ordered Mg0.5Cd0.5S (space group R-3m, no. 166), -2.4% [11-20] uniaxial strain, lateral dimensions fixed
functional: DFT (PBE)
lowest optical phonon at the zone centre (negative if imaginary): 109.6 cm⁻¹
mean electronic relative permittivity: 6.857
long-wavelength refractive index (mean over directions): 2.619

Sr4Bi2O (space group I4/mmm)
functional: MACE-MPA-0 (machine-learned potential)
lowest optical phonon at the zone centre (negative if imaginary): 52.71 cm⁻¹

In2GaAlO6 (space group P-6m2, no. 187), at p = 8 GPa
functional: DFT (r2SCAN)
lowest optical phonon at the zone centre (negative if imaginary): 93.98 cm⁻¹

GaP, uniaxial strain ∥ [110]: +1%
functional: PET-OMat-S (machine-learned potential)
lowest optical phonon at the zone centre (negative if imaginary): 341.2 cm⁻¹

ordered Ge0.75Si0.25 (space group C2/m, no. 12), under biaxial strain of -1% in the (001) plane
functional: PET-MAD-S 1.6 (machine-learned potential)
lowest optical phonon at the zone centre (negative if imaginary): 67.06 cm⁻¹

InAlNSb (space group P3m1), +2% uniaxial strain along [0001], other dimensions held
functional: DFT-LDA
lowest optical phonon at the zone centre (negative if imaginary): 65.04 cm⁻¹

RuNbO4 (space group Cmmm, no. 65)
functional: MACE-MPA-0 (machine-learned potential)
lowest optical phonon at the zone centre (negative if imaginary): -99.71 cm⁻¹

ordered HgCl0.5I0.5 (space group I4mm, no. 107)
functional: SevenNet-0+D3(BJ) (machine-learned potential)
lowest optical phonon at the zone centre (negative if imaginary): 11.69 cm⁻¹